TaH₂ (Fm3̄m, No. 225) / rev-vdW-DF2 (remark: not checked against measurements) / harmonic free energy of formation at 200 °C (from solid Ta and H2 gas at 1 bar): 0.142 eV/atom / harmonic free energy of formation at 300 °C (from solid Ta and H2 gas at 1 bar): 0.189 eV/atom / harmonic free energy of formation at 400 °C (from solid Ta and H2 gas at 1 bar): 0.237 eV/atom
CdCl2-type NiCl₂ / rev-vdW-DF2 (remark: not checked against measurements; open d shells are described poorly without a U) / harmonic free energy of formation at 200 °C (from solid Ni and Cl2 gas at 1 bar): -0.505 eV/atom / harmonic free energy of formation at 300 °C (from solid Ni and Cl2 gas at 1 bar): -0.452 eV/atom / harmonic free energy of formation at 400 °C (from solid Ni and Cl2 gas at 1 bar): -0.401 eV/atom
Sc₂Al (P6₃/mmc, No. 194) / optB88-vdW//rev-vdW-DF2 (remark: not checked against measurements) / harmonic free energy of formation at 200 °C: -0.375 eV/atom / harmonic free energy of formation at 300 °C: -0.374 eV/atom / harmonic free energy of formation at 400 °C: -0.373 eV/atom
Ti3P-type Nb₃Si / RPBE//rev-vdW-DF2 (remark: not checked against measurements) / harmonic free energy of formation at 200 °C: -0.421 eV/atom / harmonic free energy of formation at 300 °C: -0.416 eV/atom / harmonic free energy of formation at 400 °C: -0.411 eV/atom
Zr₅Al₃ (I4/mcm, No. 140) / r2SCAN+rVV10//rev-vdW-DF2 (remark: not checked against measurements; a lower electronic state may exist) / harmonic free energy of formation at 200 °C: -0.424 eV/atom / harmonic free energy of formation at 300 °C: -0.421 eV/atom / harmonic free energy of formation at 400 °C: -0.419 eV/atom
V4Zn5 (I4/mmm) / optB88-vdW//rev-vdW-DF2 (remark: not checked against measurements) / harmonic free energy of formation at 200 °C: -0.017 eV/atom / harmonic free energy of formation at 300 °C: -0.011 eV/atom / harmonic free energy of formation at 400 °C: -0.005 eV/atom
anti-ReO3 Cu₃N / rev-vdW-DF2 (remark: not checked against measurements) / harmonic free energy of formation at 200 °C (from solid Cu and N2 gas at 1 bar): 0.349 eV/atom / harmonic free energy of formation at 300 °C (from solid Cu and N2 gas at 1 bar): 0.366 eV/atom / harmonic free energy of formation at 400 °C (from solid Cu and N2 gas at 1 bar): 0.384 eV/atom
Ti₆O (P3̄1c, No. 163) / rev-vdW-DF2 (remark: not checked against measurements) / harmonic free energy of formation at 200 °C (from solid Ti and O2 gas at 1 bar): -0.791 eV/atom / harmonic free energy of formation at 300 °C (from solid Ti and O2 gas at 1 bar): -0.774 eV/atom / harmonic free energy of formation at 400 °C (from solid Ti and O2 gas at 1 bar): -0.757 eV/atom
TiF2 (Fm-3m) / optB88-vdW//rev-vdW-DF2 (remark: not checked against measurements; open d shells are described poorly without a U) / harmonic free energy of formation at 200 °C (from solid Ti and F2 gas at 1 bar): -2.694 eV/atom / harmonic free energy of formation at 300 °C (from solid Ti and F2 gas at 1 bar): -2.638 eV/atom / harmonic free energy of formation at 400 °C (from solid Ti and F2 gas at 1 bar): -2.582 eV/atom
δ-Pd₂Al₃ / optB88-vdW//rev-vdW-DF2 (remark: not checked against measurements; counts from a falsely ferromagnetic state of an element) / harmonic free energy of formation at 200 °C: -0.775 eV/atom / harmonic free energy of formation at 300 °C: -0.772 eV/atom / harmonic free energy of formation at 400 °C: -0.770 eV/atom
Zr2P (Cmmm) / r2SCAN+rVV10//rev-vdW-DF2 (remark: not checked against measurements) / harmonic free energy of formation at 200 °C (from solid Zr and black phosphorus): -1.193 eV/atom / harmonic free energy of formation at 300 °C (from solid Zr and black phosphorus): -1.188 eV/atom / harmonic free energy of formation at 400 °C (from solid Zr and black phosphorus): -1.182 eV/atom
NbF₅ (C2/m, No. 12) / rev-vdW-DF2 (remark: not checked against measurements; has imaginary modes) / harmonic free energy of formation at 200 °C (from solid Nb and F2 gas at 1 bar): -2.853 eV/atom / harmonic free energy of formation at 300 °C (from solid Nb and F2 gas at 1 bar): -2.790 eV/atom / harmonic free energy of formation at 400 °C (from solid Nb and F2 gas at 1 bar): -2.728 eV/atom